Q: What does PBEsol give for anatase TiO2 with 2 Bi for Ti and 1 O vacancy in 8 formula units (lowest arrangement found, stress-free, space group P-1, the ideal anatase cell's axes a ≤ b) (remark: the same calculation in PBEsol on the r2SCAN+rVV10 structure missed its lab check; the anatase cell is probably only metastable)?
A: The high-frequency dielectric constant along a is 5.70, the clamped-ion permittivity along the b axis is 6.17 and the high-frequency dielectric constant along c is 5.96.